## TiTa$_{2}$AlC$_{2}$ (P6$_{3}$/mmc, hexagonal), using the TiMo$_{2}$AlC$_{2}$ cell parameters
hybrid DFT (HSE06) results
N(E) within ~0.4 eV of E$_{F}$: 0.211 states/eV per atom

## FeCo$_{3}$Ga$_{4}$ (P4/mmm, tetragonal)
HISS results
maximum atom-resolved spin moment: 3.052 μ_B

## LuScInF$_{7}$ (Amm2, orthorhombic)
DFT (r2SCAN) results
calculated minimum direct band gap: 4.720 eV

## TiAg2In (F-43m)
DFT-LDA results
enthalpy of formation: -0.04 eV atom⁻¹

## K$_{2}$Pt (Fm$\bar{3}$m, cubic)
PBE0 results
calculated band gap: 2.78 eV

## FrOsF$_{6}$ (R$\bar{3}$, rhombohedral)
r2SCAN+rVV10 results
net spin moment: 0.38 Bohr magnetons per atom

## NbWB$_{2}$ (Pmc2$_{1}$, orthorhombic)
HISS results
volume: 10.6 Å³/atom

## TiGeSi (P4/mmm)
DFT-LDA results
calculated band gap: 0.00 eV

## Cd$_{2}$HgZnTe$_{4}$ (Pm, monoclinic)
HISS results
electron effective mass: 0.10 m₀

## HfZrO4 (Pc)
DFT (r2SCAN) results
enthalpy of formation: -3.77 eV atom⁻¹

## Sr4As (Pm-3m)
DFT (PBEsol) results
Hill-averaged shear modulus G$_{H}$: 11.98 GPa
E$_{Hill}$: 30.36 GPa
stiffness matrix element C11: 48.01 GPa
stiffness matrix element C12: 8.63 GPa
stiffness matrix element C44: 8.49 GPa
free-carrier plasma energy averaged over all directions: 1.943 eV

## Ba2YAlO5 (Imma)
MACE-MPA-0 (machine-learned potential) results
volume: 16.7 Å³/atom